DFT results

With DFT (r2SCAN), we obtain for ScMnCu₄ (#216) an unscreened intraband plasma energy of 4.94 eV, a lowest volume plasmon energy Ep of 11.44 eV, a LSPR quality factor −ε′/ε″ (λ = 633 nm) of 0.27, a solar absorptance at zero transmittance of 38 %, a daylight transmission at 10 nm thickness of 29 % and an average interband dielectric loss factor ε″ over the 800–2500 nm band of 28. With r2SCAN+rVV10, we obtain for Cs₂Rh₃S₄ (#69) a mean atomic volume of 25 Å³/atom. Calculations on K₂MnVF₆ (#225) with r2SCAN+U yield an average manganese spin moment with its induced spin polarisation included of 5 μB and an average vanadium spin moment with its induced spin polarisation included of 3 μB. With DFT (r2SCAN), we obtain for V₁₂MnSi₃ (#47) a ρλ product along the least favorable axis of 19.2 ×10⁻¹⁶ Ω m² and a spin polarization of the current of -34 %. Calculations on Ba₇BiSe₅ (#63) with hybrid DFT (HSE06) yield a computed energy gap of 0.1 eV. Calculations on Ga₂PaCl₈ (#12) with r2SCAN+rVV10 shifted to the HSE06 gap yield a n∞ of 1.79, a high-frequency dielectric constant of 3.22, a refractive index at 589 nm of 1.82, a long-wavelength birefringence of 0.106, a refractive-index anisotropy at 589 nm of 0.118 and an Abbe number Vd of 35. Calculations on Sc₂AgGa₂ (#127) with DFT (r2SCAN) yield a compression modulus of 90 GPa. With hybrid DFT (HSE06), we obtain for KCoFe₂Br₈ (#1) a computed minimum direct band gap of 1.46 eV.